First-principles data

Formula & Space group & Case & measured & Functional & Remark & Result \\
\hline
Au$_2$MnMg(110) surface & No. 225 & 9.0 Å thick & - & PET-OMat-S (machine-learned potential) & - & surface energy γ 0.9 J/m² \\
Au$_4$Pd$_2$Ca & No. 139 & - & - & PBEsol+DMFT & - & maximum long-time d-shell magnetic moment in the paramagnetic phase 0.015 μB; largest unscreened (instantaneous) d-shell local moment 0.618 μB; effective mass enhancement 1.018 \\
Pd$_2$Pt$_3$Fe$_4$(001) surface & No. 12 & 7.7 Å thick & - & DFT (PBEsol) & - & DOS within ~0.2 eV of E$_F$ 0.945 states/eV per atom; spin polarization around the Fermi energy -59.54 %; maximum spin magnetic moment on a single atom 3.185 μB \\
InCuSrSe$_3$(010) surface & No. 11 & 10.1 Å thick & - & rMS-RPBEl & - & CBM depth below vacuum 3.6 eV \\
chalcopyrite CuBSe$_2$(110) surface & - & 9.3 Å thick & - & DFT-LDA & - & ionization energy 5.3 eV \\
K2PbSeTe & P21/m & (010) surface, 13.5 Å film & - & r2SCAN+rVV10+SOC & doubtful: it includes the strain energy of another functional's geometry & surface energy γ 0.3 J/m² \\
Ni2AuIn4 & R-3m & (10-11) surface, 10.7 Å film & - & r2SCAN meta-GGA & - & vacuum work function 4.0 eV \\
AlIn$_6$N$_7$ & No. 160 & point defect $\mathrm{Ga_{Al}}$, substituted fraction x = 1/4 & - & GAM & doubtful: it includes the strain energy of another functional's geometry & substitutional energy 0.2 eV \\
EuFCl(100) surface & No. 129 & 4.0 Å thick & - & HSEsol & - & magnetic moment 2.3 Bohr magnetons per atom \\
WMo3S2Te6 & Pm & Nb substituting for Mo (site 3 of 3), 1 in 6 & - & r2SCAN+SOC & - & DOS within ~0.4 eV of E$_F$ 0.290 states/eV per atom \\
SnMnAg$_2$S$_4$ & No. 82 & - & SnMnAg2S4 (monoclinic): band gap 2.0 eV & HSE06 hybrid DFT & - & theoretical largest gap near E$_F$ 1.872 eV; theoretical electronic gap between occupied and empty levels 1.872 eV; maximum spin magnetic moment on a single atom 4.464 μB \\
Ga$_2$FeY$_8$(110) surface & No. 12 & 4.8 Å thick & - & HSE06 hybrid DFT & doubtful: it includes the strain energy of another functional's geometry & surface energy γ 0.9 J/m² \\
kagome-staircase V$_2$Ni$_3$O$_8$ & - & point defect $\mathrm{Pd_{Ni}}$ (site 1 of 2), substituted fraction x = 1/6 & - & r2SCAN meta-GGA & - & maximum spin magnetic moment on a single atom 1.648 μB \\
Sc2V2As3PO16 & Cm & - & - & r2SCAN meta-GGA & - & magnetic moment 0.2 Bohr magnetons per atom \\
AlZr$_5$C$_2$ & No. 187 & neutral point defect $\mathrm{Vac_{C}}$, 32-atom cell, chemical potentials of the pure elements & - & vdW-DF2 & doubtful: it includes the strain energy of another functional's geometry & formation energy E$_f$ 2.6 eV \\
NbV$_3$Ta$_3$ & No. 148 & - & - & r2SCAN+SOC & doubtful: it includes the strain energy of another functional's geometry & formation energy from the elements 0.0 eV atom⁻¹ \\
FeTl$_2$LiF$_6$ & No. 225 & neutral point defect $\mathrm{Vac_{Tl}}$, 40-atom supercell & - & DFT-LDA & doubtful & total magnetization of the cell 19.05 μB \\
PbMgS$_2$(100) surface & No. 12 & 22.5 Å thick & - & DFT (PBEsol) & - & CBM depth below vacuum 3.2 eV \\
RbTbZnTe3 & Cmcm & neutral Zn vacancy, 36-atom cell & - & DFT (PBEsol) & not the ground state; doubtful & total magnetization of the cell 36.51 μB; maximum spin magnetic moment on a single atom 5.891 μB \\
BiZn$_2$Y$_5$ & No. 140 & point defect $\mathrm{Zr_{Y}}$ (14-fold site), substituted fraction x = 1/20 & - & DFT-LDA & doubtful: it includes the strain energy of another functional's geometry & substitutional energy 0.7 eV \\
CuNi$_3$ & No. 12 & point defect $\mathrm{Cd_{Cu}}$, substituted fraction x = 1/9 & - & MACE-MPA-0 (machine-learned potential) & - & substitutional energy 0.7 eV \\
Ga$_5$Zn$_3$ & No. 166 & - & - & DFT-LDA & - & formation energy from the elements 0.1 eV atom⁻¹ \\
BaSi2-type SrGe$_2$ & - & - & - & RS-DDH & - & theoretical largest gap near E$_F$ 0.695 eV; theoretical electronic gap between occupied and empty levels 0.695 eV \\
Mg$_2$Ge(10$\bar{1}$0) surface & No. 189 & 12.3 Å thick & - & HSE06 hybrid DFT & - & DOS within ~0.2 eV of E$_F$ 0.189 states/eV per atom \\